## underdense amorphous InGaZnO$_4$ of density 5.53 g/cm³, O atom (bonded to 1 In, 1 Ga and 1 Zn at 1.79 to 2.06 Å), quenched structure 7, no defects
HSE06 on r²SCAN geometries results
remark: such values missed their lab check; a learned potential made the glass
¹⁷O NMR quadrupolar coupling parameter C_Q: 5.50 MHz